Calculated properties

Task: estimate the r2SCAN result for AuAl31 [Pm-3m].
Answer: crystal density 3.34 g/cc, formation energy ΔE_cp relative to the most competing phases 31 meV per atom and Fermi-level density of states 0.43 per eV per atom

Q: What does r2SCAN give for RbLuW2O8 [P-3m1]?
A: The crystal density is 5.33 g/cc, the formation energy ΔE_cp relative to the most competing phases is 43 meV per atom and the cohesive energy E_c is 6.33 eV atom⁻¹.

Task: estimate the r2SCAN result for Pt3Si4 [C2/m].
Answer: crystal density 10.35 g/cc, formation energy ΔE_cp relative to the most competing phases 53 meV per atom, cohesive energy E_c 5.64 eV atom⁻¹ and Fermi-level density of states 0.30 per eV per atom

Task: estimate the r2SCAN+rVV10 result for CaLaGa [P6_3/mmc].
Answer: crystal density 4.85 g/cc, formation energy ΔE_cp relative to the most competing phases -47 meV per atom, cohesive energy E_c 3.68 eV atom⁻¹ and Fermi-level density of states 0.11 per eV per atom

Task: estimate the revTPSS result for Sc3C4 [P4/mnc].
Answer: crystal density 3.62 g/cc and Fermi-level density of states 0.20 per eV per atom

Q: What does r2SCAN+rVV10 give for AgMnBr4 [P21/c]?
A: The crystal density is 5.01 g/cc, the formation energy ΔE_cp relative to the most competing phases is 21 meV per atom and the cohesive energy E_c is 2.83 eV atom⁻¹.

Task: estimate the r2SCAN result for ScNi31 [I4/mmm].
Answer: crystal density 8.99 g/cc, formation energy ΔE_cp relative to the most competing phases 33 meV per atom, cohesive energy E_c 4.65 eV atom⁻¹ and Fermi-level density of states 1.27 per eV per atom

Q: What does r2SCAN give for Zr8SnSi7 [P-1]?
A: The crystal density is 5.91 g/cc, the formation energy ΔE_cp relative to the most competing phases is 50 meV per atom, the cohesive energy E_c is 5.98 eV atom⁻¹ and the Fermi-level density of states is 0.23 per eV per atom.